First-principles data

Within r2SCAN+SOC, ordered HfIn0.8Al0.2 (P4/mmm) is found to have a calculated bandgap energy of 0.00 eV.